Sc2AlGa3Sb6 [Cm], at 1.5 GPa / PBE / density of states N(E) averaged over approximately EF ± 0.4 eV: 0.466 states/eV per atom
W₂TiMoSe₈ [Pmm2, No. 25], under an applied pressure of 0.5 GPa / PBE+D3(BJ) / density of states N(E) averaged over approximately EF ± 0.4 eV: 0.319 states/eV per atom
TaNb3N4 [C2], C2 order with 44% unlike pairs / LDA (VWN) / density of states N(E) averaged over approximately EF ± 0.4 eV: 0.116 states/eV per atom
TaSiC₂ [P3m1, No. 156], 25% unlike-species pairs, P3m1 ordering / PBE / density of states N(E) averaged over approximately EF ± 0.4 eV: 0.258 states/eV per atom
Ag₂CuAl [C2/c, No. 15] / PBEsol / density of states N(E) averaged over approximately EF ± 0.4 eV: 0.269 states/eV per atom
TiVC₂ [R3̄m, No. 166] / r2SCAN / density of states N(E) averaged over approximately EF ± 0.4 eV: 0.403 states/eV per atom
Hf₈C₃N₃ [C2/m, No. 12], 33% unlike-species pairs, C2/m ordering / BLYP / density of states N(E) averaged over approximately EF ± 0.4 eV: 0.458 states/eV per atom
HfNb₃S₈ [I4̄2m, No. 121], using the HfZr₃S₈ cell parameters / AM05 (remark: doubtful) / density of states N(E) averaged over approximately EF ± 0.4 eV: 0.792 states/eV per atom